crystal  space group  case  theory  remark  result
CuCo$_4$Ti$_5$  P4/mmm  (101) slab, slab thickness = 11.5 Å  DFT-PBEsol  -  net spin moment 0.15 μB per atom
AlCoMnB$_2$  Amm2  (010) slab, slab thickness = 5.8 Å  DFT-PBEsol  -  average nearest-neighbour interatomic distance 1.966 Å; z$_{max}$ − z$_{min}$ of the slab's atomic positions 4.357 Å; minimum distance between any two atoms 1.741 Å
In$_2$AuPd$_8$  Immm  (010) slab, slab thickness = 10.6 Å  BLYP  doubtful  vacuum work function 4.58 eV
Y8C4Bi  C2/m  -  rMS-RPBEl  -  density of states within about 0.4 eV of the Fermi energy 0.711 states/eV per atom
AgCu2Al  P4mm  neutral Cu vacancy (8-fold site), 32-atom cell  PBEsol+D3(BJ)  -  density of states within about 0.4 eV of the Fermi energy 0.284 states/eV per atom
In$_5$Pt  P2$_1$/m  (100) slab, slab thickness = 12.5 Å  r2SCAN+SOC  doubtful: it includes the strain energy of another functional's geometry  specific surface energy 0.58 J/m^2
U$_4$Si$_2$Ge$_2$O$_{15}$N  P1  -  DFT-HSE06  doubtful  calculated largest energy gap near the Fermi level 1.266 eV
ZnHf$_5$  P4/mmm  -  DFT-PBEsol  -  average volume per atom 20.3 A^3/atom
Fe4Ni5  I4/mmm  -  DFT-HSE06  -  net spin moment 1.82 μB per atom
magnesium orthovanadate  R-3m  $\mathrm{H_{O}}$ (3-fold site), substitution level 1/32  DFT (LDA)  doubtful: it includes the strain energy of another functional's geometry  substitutional energy 4.88 eV
NaInSe2  R-3m  -  DFT-r2SCAN  -  electron effective mass m* 0.36 mₑ
HfNiAs$_2$  Pnma  (001) slab, slab thickness = 13.0 Å  r2SCAN+rVV10  -  specific surface energy 1.57 J/m^2